First-principles data

Within r2SCAN+rVV10, the band of the B-O stretch of OH bonded to B and Hf (mixed with the Si-O stretch of O bonded to B and Si; one mode per cell) at the reacting site after the step B-O-H* + HfCl4 → B-O-HfCl3* + HCl (earlier: BCl3 binds at O-H and loses Cl as HCl, then H2O replaces the grafted group's Cl with OH, releasing HCl (twice)) on α-cristobalite SiO2(101) with a single-silanol density of 4.9 nm⁻² (1.6 nm² cell) (remark: such values missed their lab check in r2SCAN+rVV10; the product may have lower forms) is found to have a band position (harmonic approximation) of 789 cm⁻¹.